r2SCAN+rVV10 run on MgBeI4 [I-42m] finished: formation energy from the elements = -0.88 eV/atom
r2SCAN+U run on MnO(OH) [P1] finished: formation energy from the elements = -1.66 eV/atom [experiment: MnO(OH) (monoclinic, P21/c): formation enthalpy = -577 kJ/mol, or -1.5 eV/atom (298 K)]
r2SCAN+rVV10 run on Rb2PtH6 [Fm-3m] finished: formation energy from the elements = -0.47 eV/atom
r2SCAN+rVV10 run on RbBr2 [I4/mmm] finished: formation energy from the elements = -1.34 eV/atom
r2SCAN+U run on Yb3VO5 [P4/ncc] finished: formation energy from the elements = -3.11 eV/atom
DFT-r2SCAN run on CaSn2 [Cmcm] finished: formation energy from the elements = -0.43 eV/atom
r2SCAN+rVV10 run on NaAgIn2Te4 [I-4] finished: formation energy from the elements = -0.50 eV/atom
DFT-r2SCAN run on LiCuO2 [P63mc] finished: formation energy from the elements = -1.23 eV/atom
DFT-r2SCAN run on Fe3As [I-4] finished: formation energy from the elements = 0.00 eV/atom
r2SCAN+rVV10 run on CsHg2Br5 [I4/mcm] finished: formation energy from the elements = -0.88 eV/atom
r2SCAN+rVV10 run on Pb4NdTe5 [R-3m] finished: formation energy from the elements = -0.70 eV/atom
DFT-r2SCAN run on CsCl-type HoHg finished: formation energy from the elements = -0.59 eV/atom
DFT-r2SCAN run on Y5Pd2Sb [I4/mcm] finished: formation energy from the elements = -0.83 eV/atom
DFT-r2SCAN run on KNiSnO4 [P2/c] finished: formation energy from the elements = -1.58 eV/atom
DFT-PBE run on NaB3O5 [Cc] finished: formation energy from the elements = -2.36 eV/atom [experiment: NaB3O5 (monoclinic, P21/c): formation enthalpy = -2.6476 eV/atom (298 K)]
DFT-r2SCAN run on Na2SbAsSe4 [Pc] finished: formation energy from the elements = -0.70 eV/atom
DFT-HSE06 run on ordered Ba0.25Ca0.75O [I4/mmm] finished: formation energy from the elements = -2.76 eV/atom
DFT-r2SCAN run on Li2PtS3 [C2/m] finished: formation energy from the elements = -0.93 eV/atom
DFT-r2SCAN run on Ca2GdRuO6 [C2/m] finished: formation energy from the elements = -2.65 eV/atom
DFT-r2SCAN run on Sc2Ir2In [P4/mbm] finished: formation energy from the elements = -0.78 eV/atom
DFT-PBE run on CsMgBi [P63/mmc] finished: formation energy from the elements = -0.38 eV/atom
r2SCAN+rVV10 run on BaZn2As2 [P-3m1] finished: formation energy from the elements = -0.80 eV/atom
DFT-r2SCAN run on LiPd2Cd [Fm-3m] finished: formation energy from the elements = -0.46 eV/atom
r2SCAN+rVV10 run on NaLuTe2 [P63/mmc] finished: formation energy from the elements = -1.45 eV/atom
DFT-r2SCAN run on KAlF4 [P4/mbm] finished: formation energy from the elements = -3.65 eV/atom
DFT-r2SCAN run on Th6AlGe2 [I4/mcm] finished: formation energy from the elements = -0.50 eV/atom
DFT-PBE run on MgHfRh2 [Fm-3m] finished: formation energy from the elements = -0.84 eV/atom
DFT-r2SCAN run on Gd2FeIr3Si4 [P-4m2] finished: formation energy from the elements = -0.99 eV/atom
r2SCAN+rVV10 run on NiFeO2F [P-1] finished: formation energy from the elements = -1.74 eV/atom
r2SCAN+rVV10 run on KB5O7(OH)2·H2O [P21/c] finished: formation energy from the elements = -2.17 eV/atom
DFT-r2SCAN run on ZrTa2WOs2 [P4/mmm] finished: formation energy from the elements = -0.41 eV/atom
DFT-r2SCAN run on Ba4Mo9S22 [P-1] finished: formation energy from the elements = -1.26 eV/atom